Calculated properties

## 2-atom Bi cluster on Ru(0001) covered by a full monolayer of H in fcc hollow sites, minimum-energy configuration found, non-reacted with the surface
DFT (PBEsol) results
remark: the same calculation in r2SCAN+rVV10 missed its lab check
binding energy per atom against free atoms (positive if bound): 3.34 eV

## Ru_4 on single-layer MoTe2, minimum-energy configuration found, non-reacted with the surface
HSE06+D3(BJ)//r2SCAN+rVV10 results
remark: the same calculation in r2SCAN+rVV10 missed its lab check; rests on an intact structure that is metastable against reacting with the surface; the flat form isn't level
binding energy per atom against free atoms (positive if bound): 3.46 eV
energy to split into adsorbed clusters of 2 and 2 atoms: 2.65 eV

## 4-atom Nb cluster on CH3-terminated Si(111), with one CH3 per top-layer Si atom, minimum-energy configuration found, non-reacted with the surface
HSE06+D3(BJ)//r2SCAN+rVV10 results
remark: the same calculation in r2SCAN+rVV10 missed its lab check; rests on an intact structure that is metastable against reacting with the surface
binding energy per atom against free atoms (positive if bound): 3.13 eV
energy to split into adsorbed clusters of 2 and 2 atoms: 4.14 eV

## a 6-atom Ti cluster on α-cristobalite SiO2(101) with 2.4 OSiMe3 and 2.4 OH per nm², lowest form found, unreacted with the surface
HSE06+D3(BJ)//r2SCAN+rVV10 results
remark: the same calculation in r2SCAN+rVV10 missed its lab check; may include a change of the surface itself; an atom lies within the surface; a much lower form may have been missed; rests on an intact structure that is metastable against reacting with the surface; the program warned about an electronic state; the flat form may be barely stable, or a saddle; the heaped form may be barely stable, or a saddle; the flat form isn't level
binding energy per atom against free atoms (positive if bound): 2.22 eV

## a 4-atom Nb cluster on β-Si3N4(10-10) with 4.5 NH2 and 4.5 NH per nm², lowest form found, unreacted with the surface
DFT (PBEsol) results
remark: the same calculation in r2SCAN+rVV10 missed its lab check; rests on an intact structure that is metastable against reacting with the surface; the program warned about an electronic state
binding energy per atom against free atoms (positive if bound): 4.74 eV